With HSE06-D3(BJ)//r2SCAN+rVV10, we obtain for a neutral Se atom on As's site in (111)B-oriented GaAs with a clean 2×2 surface (1.66 nm² cell) (remark: r2SCAN+rVV10 missed its lab check; includes a rearrangement of the surface) an energy change on moving the solute from the fifth atomic layer to a top-layer site that carries an adatom (negative if favourable) of -0.77 eV.